DFT (r2SCAN) gives B-doped GaN (P63mc, 1.39% of Ga sites substituted, 6.1×10²⁰ cm⁻³) (periodic array of neutral dopants, at the undoped r2SCAN lattice, site symmetry 3m) (remark: not checked against measurements) an average bond length around B of 1.666 Å, a shortest bond length around B of 1.665 Å, a length of the longest bond between boron and its nearest neighbours of 1.670 Å, a magnitude of the B off-centring from the lattice site of 0.01 Å and a mean nearest-neighbour distance at the substitution site in the pristine host of 1.948 Å.
r2SCAN+rVV10 predicts that Pd_6 on α-cristobalite SiO2(101) with 4.9 F/nm² (lowest form found, unreacted with the surface) (remark: this method missed its lab check; an atom lies within the surface) has a per-atom dissociation energy of the supported cluster into isolated adatoms of 1.40 eV and a binding energy of one atom to the rest of the adsorbed cluster, relative to an isolated adatom (positive if bound) of 2.04 eV.
r2SCAN+rVV10//rev-vdW-DF2 gives the reaction Ti(NH2)Cp2* → TiCp2(NH)* + H* on N/Ti-terminated TiN(100) (remark: this method puts whole depositions too far uphill) a reaction energy with each species adsorbed separately of 0.34 eV.
r2SCAN-D4//ωB97X-D3(BJ) predicts that the gas-phase dissociative electron attachment e⁻ + ScH(OiPr)2 → ScH(OiPr) + OiPr⁻ (remark: not checked against measurements) has a thermochemical threshold at 0 K of 3.26 eV.
r2SCAN on HSE06 geometries predicts that Ca on Al's site next to Y on Al's site in wurtzite AlN (P63mc) (charge +1, spin 1, about Cs symmetry, nucleus: Y with 5 N at 2.13 to 2.96 Å, part of the defect, 4.67 Å from the atom with the most spin) (remark: the isotropic part lacks core polarization) has an isotropic hyperfine constant a of yttrium-89 of 0.19 MHz and a ⁸⁹Y uniaxial hyperfine constant (A∥ − a_iso)/2 of -0.21 MHz.
transition-state theory on RPBE predicts that one Mo adatom on the Al(111) surface biaxially compressed by 3% (remark: not checked against measurements; the adatom is metastable, as it's lower once it enters or rearranges the surface; functionals disagree on its spin; the prefactor is assumed, and may be tenfold off) has a rate constant k_hop(25 °C) per path, easiest direction of 2.9e+07 s⁻¹, a rate constant k_hop(100 °C) per path, easiest direction of 4.3e+08 s⁻¹, a rate constant k_hop(250 °C) per path, easiest direction of 1e+10 s⁻¹ and a rate constant k_hop(400 °C) per path, easiest direction of 6.1e+10 s⁻¹.
r2SCAN ΔSCF on r2SCAN+rVV10 geometries gives an N atom (in C12H30N4W; bonded to 2 C and W, and to Hf of the surface; N-C 1.47 Å, N-W 2.14 Å, N-surface Hf 2.43 Å) of reacted W(NtBu)2(NMe2)2 (turned into C12H31N4OW (with OH from the slab, on Hf and O)) on monoclinic HfO2(-111) hydroxylated to 2.3 bridged and 2.3 terminal OH groups/nm² (coverage 0.57 per nm²) (remark: not checked against measurements; other products may be lower) a ΔEB(N 1s) w.r.t. N bonded to 2 C and W in gas-phase W(NtBu)2(NMe2)2 of 0.04 eV, an initial-state part of the N 1s shift (relative to N bonded to 2 C and W in gaseous W(NtBu)2(NMe2)2) of 1.10 eV and a final-state (screening) part of the N 1s shift (relative to N bonded to 2 C and W in gaseous W(NtBu)2(NMe2)2) of -1.06 eV.
hybrid DFT (HSE06) predicts that interstitial F in loosely packed, low-density amorphous InGaZnO4 (4.75 g/cm³) (mean over sites) (remark: a learned potential made the glass; not checked against measurements; a lower hop is often missed; one hop doesn't show how mobile it is) has a lowest single-hop migration barrier of F, charge -1 of 0.84 eV.
DFT (r2SCAN) gives an O atom (bonded to 3 Ga; 3.61 Å from the defect) at an O vacancy with two H 3.9 and 4.1 Å away (charge 0; as two H on metals; the missing O was bonded to 3 Ga; the metals nearest to the vacant site are Ga at 2.1 Å, Ga at 2.1 Å, Ga at 2.8 Å, Ga at 2.9 Å and Ga at 2.9 Å) in non-crystalline In-Ga oxide of metal composition In:Ga = 1:5 (remark: such values missed their lab check; a learned potential made the glass; includes a lasting rearrangement of the glass) a ¹⁷O NMR quadrupolar coupling parameter C_Q of 6.18 MHz and an electric field gradient asymmetry parameter of 0.48.
harmonic transition-state theory on r2SCAN+rVV10//rev-vdW-DF2 predicts that the reaction Ni(Me-amd)2* → Ni(CH3NC(CH3)NCH2)(Me-amd)* + H* on Al/Ni-terminated NiAl(110) precovered with 12.2 Al per nm² (1.64 nm² cell, Me-amd: N,N'-dimethylacetamidinate) (remark: the same calculation in rev-vdW-DF2 missed its lab check on clean surfaces' barriers; the surface itself rearranges; may be too fast, as any rise to the separated fragments isn't counted) has a common logarithm of the reaction probability per molecule striking the surface from the gas at 300 °C of 0.0.
ωB97M-V//ωB97X-D3(BJ) gives the product complex of the gas-phase ligand exchange NbBr5 + Al(N(CH3)2)3 → Nb(N(CH3)2)Br4 + Al(N(CH3)2)2Br (singlet) (remark: not checked against measurements) an enthalpy change from the free reactants at 298 K of -155.2 kJ/mol.
LAK on r2SCAN geometries gives an O atom (bonded to 1 Ga and 3 Zn; 2.90 Å from the defect) at interstitial H (charge -1; as H on metal; nearest metals Ga at 1.6 Å, Zn at 1.7 Å, Zn at 2.8 Å, Ga at 3.1 Å and Zn at 3.4 Å) in non-crystalline Ga-Zn oxide of metal composition Ga:Zn = 1:2 (remark: such values missed their lab check; a learned potential made the glass; usually not the lowest form at this charge; includes a lasting rearrangement of the glass) a ¹⁷O NMR quadrupolar coupling parameter C_Q of -2.31 MHz.
DFT (r2SCAN) predicts that amorphous tin zinc oxide (Sn:Zn = 1:2 in atomic ratio) with interstitial hydrogen (charge -1, as a hydroxyl whose O is bonded to Sn at 2.11 Å, Sn at 2.15 Å, Zn at 2.23 Å, with the next O 1.5 Å from H) (remark: a learned potential made the glass; this method's wavenumbers just missed their lab check) has a harmonic O-H stretching frequency of 2471 cm-1, a d(O–H) of 1.030 Å and a Bader charge of H of 0.64 e.
r2SCAN with HSE06 band edges gives Ru on Zn's site in wurtzite ZnO (P63mc) (remark: less sure for a partly filled d or f shell; an unsure finite-size correction; the host's gap may be too narrow) an E(3+/2+) - E_VBM of 0.49 eV and an E_CBM - E(3+/2+) of 2.05 eV.
RPBE-D3(0) on r2SCAN+rVV10 geometries gives one B atom on an unsupported monolayer of h-BN perforated by a six-atom, one-ring pore with 6 singly H-capped rim atoms (where it lands) a total spin moment Ms of 1 μ_B.
hybrid DFT (HSE06) predicts that Hg on Ti's site in rutile TiO2 (P42/mnm) (net spin 0 μB at charge 0 and 1 μB at charge -1, in a metastable form at charge -1) (remark: one charge is never the lowest (negative U); the carrier moves to other atoms on the way, and a lower barrier may exist; depends on the cell's size; such barriers missed their lab check, and real ones can be far lower) has a classical activation energy for electron capture at charge 0, from the CC diagram of 0.07 eV.
PBE0-D3(BJ) on r2SCAN+rVV10 geometries predicts that the reaction Sn-O + H2O → Sn-OH + H-O of one molecule with one Sn-O bond in glassy SnO2 (at one 2.04 Å bond picked as typical, with the attacked Sn bonded to 7 O, and the leaving O to 3 Sn at angles of 109° and 133° to the bond) (remark: barely checked against measurements; a learned potential made the glass; probably about 0.2 eV too low, to judge by coupled cluster on molecules; the search is unsure in glasses with a metal) has a ΔE‡ (relative to the separated gas molecule and glass) of 2.48 eV.
HSE06 (partly with r2SCAN force constants) + T-matrix predicts that F on N's site in wurtzite GaN (P63mc) (charge +2) (remark: not checked against measurements; the defect's scattering is probably a little low; a charged defect's resonance can depend on the cell's size) has a f_res,min from the phonon scattering phase shifts, sharp or broad resonance of 3.1 THz.
r2SCAN+rVV10 gives the etch step (*N)2(*NH)Zr(NH2) + HF(g) + H2O(g) → (*N)2(*NH)ZrF + H2O(g) + NH3(g) (HF replacing NH2, with H2O as the proton's relay; Zr in place of the reacting Si atom; the site also has a dative bond to *NH) on β-Si3N4(0001) with NH2 and NH coverages of 6.0 and 6.0 nm⁻² (1.50 nm² cell) (remark: not checked against measurements) an energy of the separated products relative to the separated reactants of -1.42 eV, an adsorbed product complex energy with respect to the isolated reactants of -2.42 eV and a ΔE_des for removal of both gas-phase products of 1.00 eV.
HSE06 on r2SCAN geometries predicts that an O atom (bonded to 2 In and 1 Ga; 2.77 Å from the defect) at an O vacancy (charge 0; the missing O was bonded to 1 In, 1 Ga and 2 Zn; nearest metals Ga at 1.3 Å, Zn at 1.8 Å, Zn at 1.9 Å, In at 2.4 Å and In at 3.3 Å) in amorphous In-Ga-Zn-O (In:Ga:Zn = 2:3:1) (remark: such values missed their lab check; a learned potential made the glass) has a ¹⁷O NMR quadrupolar coupling parameter C_Q of 5.76 MHz.
CCSD(T)//ωB97X-D3(BJ) gives the gas-phase dissociative electron attachment e⁻ + BPhCl2 → BPhCl + Cl⁻ (remark: not checked against measurements) a thermochemical threshold at 0 K of 1.69 eV.
rev-vdW-DF2 predicts that H loss from SiH3I* to give SiH2I* and H* on the Si-terminated (210) facet of HfSi (axis convention b < c < a) (remark: the barrier may be far too high, as the path may not begin at the reactant's lowest pose; it probably has a faster way to split) has a breaking Si-H bond distance at the TS of 1.98 Å, a magnitude of the imaginary vibrational wavenumber at the saddle point, slab kept rigid of 343 cm-1, a net atomic Bader charges summed over the adsorbate in the transition state of -0.85 e and a change in forward activation energy on including zero-point energy of -0.07 eV.
rev-vdW-DF2 predicts that the elementary step Rh(CH2CHCH2)(CO)2* → Rh(CH2CHCH)(CO)2* + H* on RhAl(110) (Al/Rh termination) precovered with 7.9 H nm⁻² (1.01 nm² cell) (remark: this method missed its lab check on clean surfaces' barriers) has an activation energy (Ea) relative to the adsorbed reactant state of 1.76 eV, a saddle-point energy with respect to the gaseous reactant of -0.47 eV and a ΔEa,app (covered − clean), with gas-phase reference states of 1.40 eV.
DFT (r2SCAN) predicts that an O atom (bonded to 3 In and 1 Zn; 3.07 Å from the defect) at an O vacancy with one H 2.2 Å away (charge -1; as H on metal; the missing O was bonded to 2 In and 1 Zn; the metals nearest to the vacant site are In at 1.6 Å, Zn at 1.7 Å, In at 2.4 Å, Ga at 3.3 Å and In at 3.5 Å) in amorphous In-Ga-Zn oxide (In:Ga:Zn = 3:1:1) (remark: such values missed their lab check; a learned potential made the glass; it may ionize in a larger cell; metals trap two of the electrons, and in HSE06 such forms are almost never as stable as charge +1) has a ¹⁷O NMR quadrupolar coupling parameter C_Q of -1.82 MHz and an electric field gradient asymmetry parameter of 0.64.
HSE06 on r2SCAN geometries predicts that Ag_i in amorphous Zn2SiO4 (charge +1, Fermi level at mid-gap, mean over cells' lowest sites) (remark: not checked against measurements; a learned potential made the glass; the glass settled further in some cells) has a solution energy relative to a free Ag atom of -2.16 eV.
PBEsol on r2SCAN geometries gives Co_i in amorphous Al3O3N (charge -1, Fermi level at mid-gap, mean over cells' lowest sites) (remark: not checked against measurements; a learned potential made the glass) a solution energy relative to bulk Co of 4.70 eV and a solution energy relative to a free Co atom of -1.12 eV.
r2SCAN+rVV10//rev-vdW-DF2 predicts that the step RhCl(CO)2* + O* → RhCl(CO)* + CO2* on Rh(211) with a preadsorbed O coverage of 7.5 nm⁻² (1.07 nm² cell) (remark: the same calculation in rev-vdW-DF2 missed its lab check on clean surfaces' barriers; the layer rearranges into a higher form than its reference, and a lower one may exist; the barrier may be too high, as the path starts above the reactants' lowest state; the barrier may be too low, as DFT didn't follow the whole path; the slab's lower magnetic state isn't used) has an activation energy relative to the separately adsorbed reactants of 1.76 eV.
ωB97M-V/SMD//B3LYP-D4 gives the aqueous cleavage of the Si-Si bond of SiF-Si at a corner of a ten-atom cage cut from silicon and capped with H, as on a (111) face (a cluster model of silicon) by F⁻ with NH4⁺ (3 further explicit waters, etchant at 1 mol/L, its parts already together, associative path) (remark: this method missed its lab check; B3LYP-D4 and ωB97M-V disagree, so the saddle may be misplaced) a Gibbs free energy barrier at 25 °C (largest rise from the reactants or any preceding minimum) of 74.0 kJ/mol and a log₁₀(k_TST/s⁻¹) per bond (25 °C, [preassociated etchant] = 1 M) of -0.2.
ωB97X-D3(BJ) predicts that the transition state of the gas-phase ligand exchange SnH2Cl2 + SiH4 → SnH3Cl + SiH3Cl (singlet path) has a length of the developing silicon–chlorine bond of 2.42 Å and a Mayer bond index for the forming Si-Cl bond of 0.58.
r2SCAN-D4/SMD//B3LYP-D4 gives the aqueous reaction of HF with GeF3-NH2 (a model cluster for the oxidised surface of germanium nitride) that breaks the Ge–N bond (3 further explicit waters, etchant at 1 mol/L, associative path) (remark: this method missed its lab check) a Gibbs free energy of the reactant complex relative to the separated reactants at 25 °C of 27.8 kJ/mol, a relative free energy ΔG of the adduct IM1 at 25 °C (separated reactants taken as zero) of -33.6 kJ/mol, a free energy of the second transition state (2 hydrogen transfers) with respect to the isolated reactants at 25 °C of -34.0 kJ/mol, a Gibbs free energy of the second intermediate (adduct) relative to the separated reactants at 25 °C of -55.0 kJ/mol, a Gibbs energy of the third activated complex (Ge-O bond forming) minus the summed Gibbs energies of the individual reactants at 25 °C of -45.6 kJ/mol and a G_rel of the 3rd intermediate (adduct, T = 25 °C, zero at isolated reactants) of -111.0 kJ/mol.
DFT-LDA predicts that polar orthorhombic (Pca21) ZrO2 with Ce on 6.25% of the cation sites ((001) film at +2% biaxial strain, one quasi-random Zr30Ce2O64 cell, uniform polarization reversal with oxygen crossing the cation planes, through Pbcm) (remark: not checked against measurements) has a polarisation switching barrier of 127.7 meV per formula unit, an end-point energy difference of the switching path (final minus initial) at fixed dopant arrangement of -0.1 meV per formula unit and a ferroelectric polarization Ps along c, half of the total reversal 2P_s of 69.4 μC cm⁻².
r2SCAN with half a core hole gives an O atom (of a hydroxyl; neighbours Ga at 1.89 Å (which has 5 O), Ga at 1.90 Å (5 O); H at 1.004 Å; 1.0 Å from the defect) at interstitial H (charge +1; as a hydroxyl; nearest metals Zn at 2.4 Å, Ga at 2.6 Å, Ga at 2.6 Å, Zn at 2.8 Å and Zn at 2.8 Å) in non-crystalline Ga-Zn oxide of metal composition Ga:Zn = 5:1 (1 eV broadening, energy scale calibrated to ZnO's measured peak) (remark: such values missed their lab check; a learned potential made the glass) an oxygen K-edge photoabsorption onset (defined by σ reaching 0.25 Mb) of 534.31 eV, a centre of gravity of the oxygen K-edge X-ray absorption spectrum over 528–548 eV of 540.92 eV, an O K-edge XANES peak energy (peak 1 of 3) of 537.5 eV, a position of the 2nd of 3 oxygen K-edge absorption peaks of 540.8 eV and an O K-edge XAS peak energy E_peak (3rd of 3) of 542.7 eV.